First-principles data

[RPBE ΔSCF on r2SCAN+rVV10 geometries] (2×2)-O/Ru(0001) (0.25 ML, hcp hollow), surface Ru atom (bonded to 9 Ru, and to C of the adsorbate; 1.2 Å below the adsorbate-free surface's top heavy atom) beside intact adsorbed HCHO, areal coverage of 0.99 per square nanometer: EB(Ru 3d5/2) (EF = 0, calibrated to one experimental line) = 279.52 eV, binding energy offset of the ruthenium 3d5/2 photoemission peak from the substrate's own peak = -0.47 eV